Simulation summary

Calculations on aqueous-phase Si–N bond scission by HF + H<sub>3</sub>O⁺ in the SiCN model cluster SiF<sub>3</sub>-NHSi(CH<sub>3</sub>)<sub>3</sub> (associative route in 1 M pre-associated etchant with 3 extra explicit solvent waters) with LC-ωPBE-D3(BJ)/SMD//B3LYP-D4 (remark: this method missed its lab check) yield a reactant-complex free energy at 25 °C, referenced to the free reactants of 33.8 kJ/mol, a G<sub>rel</sub> of the intermediate (adduct, 25 °C, separated reactants as reference) of -33.3 kJ/mol, a ΔG<sub>TS2</sub> relative to the free reactants (Si-N breaking, T = 25 °C) of 31.1 kJ/mol and a Gibbs free energy of the product complex relative to the separated reactants at 25 °C of -76.6 kJ/mol.
With ωB97M-V/SMD//B3LYP-D4, we obtain for the attack of aqueous HF that severs the Zn–O bond of Zn(OH)(H<sub>2</sub>O)<sub>2</sub>–OZn(OH)(H<sub>2</sub>O)<sub>2</sub> (a molecular model of indium, gallium, zinc or tin oxides such as IGZO or ITO) (1 M etchant, 3 more waters treated explicitly, bond from the metal to the incoming group forms first) (remark: this method missed its lab check; includes the metal's uptake of water; the metal may hold too few waters; forms with a further bridge, which can be much lower, were left out) a reactant-complex free energy at 25 °C, referenced to the free reactants of -34.5 kJ/mol and a Gibbs energy of activation Δ‡G for TS1 measured from the isolated reactants (formation of the Zn-F bond, 25 °C) of -24.5 kJ/mol.
Calculations on GeH(SiH<sub>3</sub>)<sub>2</sub>–SiH<sub>3</sub> + H<sub>3</sub>O⁺(aq) (Ge–Si acid hydrolysis, SiGe cluster model) (3 additional explicit water molecules, 1 M etchant, direct pathway without adduct formation) with PBE0-D3(BJ)/SMD//B3LYP-D4 (remark: this method missed its lab check) yield a reactant-complex free energy at 25 °C, referenced to the free reactants of 33.6 kJ/mol, a relative Gibbs energy of the TS at 25 °C (Ge-O formation, Ge-Si cleavage and 2 H transfers, separated reactants = 0) of 203.9 kJ/mol and a Gibbs free energy of the product complex relative to the separated reactants at 25 °C of 60.8 kJ/mol.
Calculations on the aqueous cleavage of the Si-N bond of Si(OH)3-NHSi(OH)3 (a cluster model of silicon nitride) by H2PO4⁻ (3 further explicit waters, etchant at 1 mol/L, associative path) with ωB97M-V/C-PCM//B3LYP-D4 (remark: this method missed its lab check) yield a reactant-complex free energy at 25 °C, referenced to the free reactants of -21.3 kJ/mol, a Gibbs energy of activation Δ‡G for TS1 measured from the isolated reactants (formation of the Si-O bond, 25 °C) of 44.6 kJ/mol, a G<sub>rel</sub> of the intermediate (adduct, 25 °C, separated reactants as reference) of -9.3 kJ/mol, a ΔG<sub>TS2</sub> relative to the free reactants (Si-N breaking, T = 25 °C) of -4.2 kJ/mol and a Gibbs free energy of the product complex relative to the separated reactants at 25 °C of -52.4 kJ/mol.
Calculations on the aqueous cleavage of the Ge-O bond of Ge(GeH3)3-OGeH3 (a cluster model of germanium's native oxide) by HF with H3O⁺ (associative route in 1 M pre-associated etchant with 3 extra explicit solvent waters) with PBE0-D3(BJ)/SMD//B3LYP-D4 (remark: this method missed its lab check; a structure keeps a stray imaginary mode) yield a reactant-complex free energy at 25 °C, referenced to the free reactants of -1.2 kJ/mol.
With PBE0-D3(BJ)/SMD//B3LYP-D4, we obtain for water attack that cleaves the Ge–N bond of the oxidized germanium nitride surface model GeF<sub>3</sub>-NHGe(OH)<sub>3</sub> in an aqueous medium (model with 3 extra explicit waters, reacting associatively in pure water) (remark: this method missed its lab check) a reactant-complex free energy at 25 °C, referenced to the free reactants of 7.2 kJ/mol, a ΔG(INT1, adduct) at 25 °C relative to separated reactants of -16.3 kJ/mol, a Gibbs free energy of the second intermediate (adduct) relative to the separated reactants at 25 °C of -28.0 kJ/mol, a TS3 free energy referenced to the free reactants (H transfer, 25 °C) of -23.7 kJ/mol, a Gibbs free energy of the third intermediate (adduct) relative to the separated reactants at 25 °C of -36.8 kJ/mol and a G(TS4) − G(separated reactants) for Ge–O bond formation at 25 °C of -20.4 kJ/mol.
With PBE0-D3(BJ)/SMD//B3LYP-D4, we obtain for the aqueous cleavage of the Ge-H bond of Ge(GeH3)(SiH3)2-H (a cluster model of SiGe) by F⁻ (3 further explicit waters, etchant at 1 mol/L, direct path with no adduct) (remark: this method missed its lab check) a reactant-complex free energy at 25 °C, referenced to the free reactants of 34.2 kJ/mol, a free energy change at 25 °C from the separate reactants to the transition state for Ge-F bond making, Ge-H bond breaking and H transfer of 181.2 kJ/mol and a Gibbs free energy of the product complex relative to the separated reactants at 25 °C of 70.2 kJ/mol.
With PBE0-D3(BJ)/SMD//B3LYP-D4, we obtain for aqueous-phase acidic hydrolysis of the silicon–nitrogen bond by H<sub>3</sub>O⁺ in silicon nitride modeled as the SiF<sub>3</sub>-NHSiF<sub>3</sub> cluster (1 M etchant, 3 more waters treated explicitly, associative channel) (remark: this method missed its lab check; probably too high, as the hydronium must stay beside the bond) a reactant-complex free energy at 25 °C, referenced to the free reactants of 30.6 kJ/mol, a Gibbs energy of activation Δ‡G for TS1 measured from the isolated reactants (formation of the Si-O bond, 25 °C) of 46.4 kJ/mol, a ΔG(INT1, adduct) at 25 °C relative to separated reactants of 35.2 kJ/mol, a Gibbs free energy of the second intermediate (adduct) relative to the separated reactants at 25 °C of 38.9 kJ/mol, a TS3 free energy referenced to the free reactants (H transfer, 25 °C) of 44.0 kJ/mol and a Gibbs free energy of the third intermediate (adduct) relative to the separated reactants at 25 °C of 22.3 kJ/mol.
With LC-ωPBE-D3(BJ)/SMD//B3LYP-D4, we obtain for Si–Ge bond cleavage in Si(OH)<sub>2</sub>F-GeH<sub>3</sub> (a cluster model of SiGe) by OH⁻ in aqueous solution (1 M etchant, 3 more waters treated explicitly, associative channel) (remark: this method missed its lab check) a reactant-complex free energy at 25 °C, referenced to the free reactants of -17.4 kJ/mol, a Gibbs energy of activation Δ‡G for TS1 measured from the isolated reactants (formation of the Si-O bond, 25 °C) of 35.5 kJ/mol, a ΔG(INT1, adduct) at 25 °C relative to separated reactants of -19.2 kJ/mol, a ΔG<sub>TS2</sub> relative to the free reactants (Si-Ge breaking, T = 25 °C) of 3.6 kJ/mol, a Gibbs energy of the 2nd intermediate with respect to the infinitely separated reactants at 25 °C (bond ruptured, new group attached to the centre) of -23.5 kJ/mol and a TS3 free energy referenced to the free reactants (H transfer, 25 °C) of -14.0 kJ/mol.
Calculations on the aqueous cleavage of the Si-C bond of Si(OH)2-CH2 in the ring Si(OH)2CH2(SiH2CH2) (a cluster model of SiC or SiCO) by HF (1 M etchant, 3 more waters treated explicitly, associative channel) with LC-ωPBE-D3(BJ)/SMD//B3LYP-D4 (remark: this method missed its lab check) yield a reactant-complex free energy at 25 °C, referenced to the free reactants of 23.7 kJ/mol, a ΔG<sub>TS1</sub> referenced to the separate reactants (Si–F bond making and H transfer, T = 25 °C) of 70.0 kJ/mol, a G<sub>rel</sub> of the intermediate (adduct, 25 °C, separated reactants as reference) of 68.7 kJ/mol, a relative Gibbs energy of TS2 at 25 °C (Si-C cleavage and 2 H transfers, separated reactants = 0) of 103.4 kJ/mol and a Gibbs free energy of the product complex relative to the separated reactants at 25 °C of -165.7 kJ/mol.
Calculations on the Si–Si bond-breaking reaction of HF<sub>2</sub>⁻ with SiF<sub>3</sub>-SiF<sub>3</sub>, a cluster model for silicon, in water (1 M etchant, 3 more waters treated explicitly, associative channel) with LC-ωPBE-D3(BJ)/SMD//B3LYP-D4 (remark: this method missed its lab check) yield a reactant-complex free energy at 25 °C, referenced to the free reactants of -14.3 kJ/mol, a ΔG(INT1, adduct) at 25 °C relative to separated reactants of -50.1 kJ/mol, a Gibbs free energy of TS2 (Si–F bond formation and 2 H transfers) relative to the separated reactants at 25 °C of -49.7 kJ/mol, a Gibbs free energy of the second intermediate (adduct) relative to the separated reactants at 25 °C of -70.1 kJ/mol, a relative free energy of TS3 with respect to the isolated reactants (Si-Si bond scission, at 25 °C) of -12.6 kJ/mol and a ΔG(INT3) vs. separated reactants (bond broken, new group on the center, 25 °C) of -31.0 kJ/mol.
Calculations on the aqueous cleavage of the Zr-O bond of Zr(OH)3-OZr(OH)3 (a cluster model of ZrO2) by H2PO4⁻ (3 further explicit waters, etchant at 1 mol/L, a path on which the metal first binds the new group) with PBE0-D3(BJ)/SMD//B3LYP-D4 (remark: this method missed its lab check; includes the metal's uptake of water; the metal may hold too few waters; forms with a further bridge, which can be much lower, were left out) yield a reactant-complex free energy at 25 °C, referenced to the free reactants of -57.6 kJ/mol, a ΔG<sub>TS1</sub> referenced to the separate reactants (Zr–O bond making and H transfer, T = 25 °C) of -51.7 kJ/mol, a ΔG(IM2) relative to isolated reactants (bond unbroken, new metal-bound group other than H₂O, T = 25 °C) of -65.2 kJ/mol, a G(TS3, Zr-O breaking) − ΣG(isolated reactants) at 25 °C of -50.2 kJ/mol and a Gibbs free energy of the product complex relative to the separated reactants at 25 °C of -77.9 kJ/mol.